Simulation summary

| compound | case | functional | Wiberg bond order (WBO) of the scandium–oxygen bond to the leaving group | net atomic charge of the scandium centre from intrinsic atomic orbitals [e] | IAO partial charge of the leaving oxygen atom [e] |
|---|---|---|---|---|---|
| third TS of the aqueous ScF2(H2O)-OSc(OH)2(H2O) + H3PO4 reaction (Sc-O bond-breaking pathway, cluster model of Sc2O3) | 3 further explicit waters, etchant at 1 mol/L, a path on which the metal first binds the new group; at this point: Sc-O breaks | ωB97M-V/SMD//B3LYP-D4 | 0.07 | 1.43 | -0.69 |